First-principles data

| crystal | symmetry | case | functional | remark | result |
|---|---|---|---|---|---|
| monoclinic ZrO2 | P21/c | Y on Zr's site next to a vacancy of O, charge 0, spin 1/2, on the O site with 3 Zr at a mean 2.09 Å, about C1 symmetry, nucleus: Zr with 6 O at 2.05 to 2.27 Å, 3.49 Å from the atom with the most spin | HSE06 | not checked against measurements | quadrupole coupling eQVzz/h of ⁹¹Zr -45.6 MHz; field-gradient asymmetry η 0.69 |
| hafnium zirconate (HfZrO4) | Pc, #7 | Si-C pair (SiHf–CO), polar orthorhombic phase, alternating Hf/Zr (001) layers, charge state +1, S = 1/2, O site coordinated by 2 Hf and 1 Zr (average distance 2.11 Å), approximately C1 symmetry | PBEsol on HSE06 geometries | - | net spin on all the C atoms 0.69 electrons; net spin on all the Hf atoms 0.02 electrons; net spin on all the O atoms 0.24 electrons; net spin on all the Si atoms 0.03 electrons; net spin on all the Zr atoms 0.02 electrons |
| AlI3 adsorbed on (110)-oriented, Al/Co-terminated CoAl after predeposition of 14.3 Al atoms per nm² | - | surface cell area 0.91 nm² | RPBE//rev-vdW-DF2 | the same calculation in rev-vdW-DF2 missed its lab check on clean surfaces; an adsorbate has partly split; it may split as it lands; a ligand has nearly left the adsorbed molecule | change in adsorption energy from the clean surface (positive if weaker) 0.21 eV |
| hydroxylated monoclinic HfO2(001) surface (7.6 bridging OH/nm²) | - | C atom (in C8H25N4Sn; bonded to 3 H and N; one of 8 alike) of reacted Sn(NMe2)4 (turned into C8H25N4Sn (with H from the slab, on Hf and O)), at a coverage of 0.95/nm² | PBEsol ΔSCF on r2SCAN+rVV10 geometries | its lab check passed, but had no case like this; other products may be lower | core-level C 1s binding energy (from the vacuum level of the adsorbate-free surface, calibrated to one measured line) 290.86 eV |
| pristine aluminum (110) surface | - | recoil ejection of Al from the surface, out-of-plane outward kick to Al, recoil energy 5.462 eV, surface bonds 11 Al-Al, 1.28 Å below the highest atom, 0.90 nm² cell, T 0 K, one MD run | r2SCAN molecular dynamics | - | kinetic energy of the Al along the normal (at 8.59 fs) 5.06 eV; kinetic energy of the Al along the normal (at 17.82 fs) 4.46 eV; kinetic energy of the Al along the normal (at 25.88 fs) 4.28 eV; kinetic energy of the Al along the normal (at 35.66 fs) 4.23 eV; kinetic energy of the Al along the normal (at 43.9 fs) 4.03 eV; kinetic energy of the Al along the normal (at 54.2 fs) 3.55 eV |
| reactant complex (RC) for the ligand-exchange reaction Ta(C2H5)(CH3)3Cl + Zn(C2H5)2 → Ta(C2H5)2(CH3)3 + Zn(C2H5)Cl in the gas phase | - | singlet state | PBE0-D3(BJ)//ωB97X-D3(BJ) | not checked against measurements | enthalpy at 298 K relative to the separated reactants -19.3 kJ/mol |
| α-cristobalite SiO2(101) with 4.9 single silanols per nm² | - | O atom (in C3H9O4Si; bonded to 2 O) of the adsorbed product of the step O-SiHMe(OEt)* + O3 → O-SiH(OEt)(OOOMe)* (earlier: SiHMe(OEt)2 binds at O-H and loses OEt as EtOH), coverage 0.61 per nm² | r2SCAN ΔSCF on r2SCAN+rVV10 geometries | not checked against measurements; the product may have lower forms; less sure, as electrons probably drifted into a level that the hole pulls down | core-level O 1s binding-energy shift (relative to O bonded to 2 O in gaseous O3) -6.79 eV; final-state (screening) part of the O 1s shift (relative to O bonded to 2 O in gaseous O3) -2.23 eV |
| extra O atom at an interstitial site near the amorphous ZrO2/amorphous Al2O3 interface | - | depth of 5.1 Å in amorphous Al2O3 from interface 2, 2 O neighbor(s) in charge state +2, 3 Al neighbor(s) in charge state -2 | HSE06 | one site in one model; the defect moves or rebonds away from this site; its depth differs with its charge; this method missed its lab check; includes rebonding | mass-weighted displacement ΔQ between the charge states (+2/0) 19.7 amu^½ Å |
| reaction [TiO(C3H2O4)(OH)2]²⁻ + C3H4O4 ⇌ [Ti(C3H2O4)2(OH)2]²⁻ + H2O in aqueous solution | - | ligand, in any protonation state: malonate | PBE0-D3(BJ)/SMD//B3LYP-D4 with no outer waters | not checked against measurements, and ωB97M-V/SMD's mean absolute error on binding constants is 9.3 log units | log10 of the equilibrium constant at 25 °C 13.6 |
| reaction Co(iPr-dad)2* → Co(CH3CH(CH3)NCHCNCH(CH3)CH3)(iPr-dad)* + H* on Si-terminated CoSi2(111) precovered with 16.1 Si per nm² | - | 1.49 nm² cell, iPr-dad: 1,4-diisopropyl-1,4-diazabutadiene | harmonic transition-state theory on optB88-vdW//rev-vdW-DF2 | the same calculation in rev-vdW-DF2 missed its lab check on clean surfaces' barriers; the barrier may be too high, as the path starts above the reactants' lowest state; may be too fast, as any rise to the separated fragments isn't counted | log10 of the forward rate constant in s⁻¹ (200 °C) 2.5; log10 of the forward rate constant in s⁻¹ (300 °C) 4.2; log10 of the forward rate constant in s⁻¹ (400 °C) 5.4; log10 of the reaction probability per collision from the gas (300 °C) -1.2 |
| clean TiN(100) slab | - | Si atom (bonded to 2 H, and to N of the surface) of intact adsorbed SiH2, at a coverage of 0.86/nm² | r2SCAN on r2SCAN+rVV10 geometries | - | Bader charge of Si (ground state) 1.45 e; Bader charge of Si (with the core hole, counting its charge) 0.94 e; adsorbate's gain of Bader electrons with the core hole (which overstates the charge transfer) 0.91 |
| Al6Re | Cmcm, #63 | 0.2 at.% Re-rich | r2SCAN + dilute-defect thermodynamics | this method missed its lab check on diffusion in compounds; a lower path may exist; may depend on the cell's size | effective activation energy at 300 °C of diffusion by the divacancy, formation plus migration (along b) 6.95 eV |
| bare Ni(111) | - | ordered monolayer of the thiol C12H26S (R-SH → RS* + ½ H2, R = dodecyl), 5.5 molecules per nm², 2 per cell | optB88-vdW on rev-vdW-DF2 geometries | not checked against measurements; noisy by about 0.05 eV | work function of the uncoated surface 5.39 eV |
| Si0.5Ge0.5(100), with OH on each dimer's Si and H on its Ge, on alternate sides of the row | - | Al atom (bonded to 3 Cl, and to O of the surface) of intact adsorbed AlCl3, coverage 0.82 per nm² | r2SCAN ΔSCF on r2SCAN+rVV10 geometries | not checked against measurements; one random arrangement of the alloy | core-level Al 2p3/2 binding-energy shift (relative to Al bonded to 3 Cl in gaseous AlCl3) -2.70 eV; initial-state part of the Al 2p3/2 shift (relative to Al bonded to 3 Cl in gaseous AlCl3) -1.24 eV; final-state (screening) part of the Al 2p3/2 shift (relative to Al bonded to 3 Cl in gaseous AlCl3) -1.46 eV |
| outward diffusion of B at the Si-terminated NbSi2(10-12) surface | - | 1.0 B atoms/nm², from its most stable site 2.15 to 4.3 Å deep to that up to 2.15 Å deep | RPBE + harmonic transition-state theory on rescaled rev-vdW-DF2 geometries and vibrations | not checked against measurements; the saddle leads to a state with a displaced host atom | log10 of the rate constant in s⁻¹ (200 °C) -0.1; log10 of the rate constant in s⁻¹ (300 °C) 2.3; log10 of the rate constant in s⁻¹ (400 °C) 3.9 |
| bare Mo(110) | - | band of the Si-H stretch of SiH bonded to three Mo (one mode per cell) at the reacting site after the step SiH3(NiPr2) → SiH3* + NiPr2*, 1.1 nm² cell | PBEsol | the product may have lower forms | mean length of the stretching bonds 1.504 Å |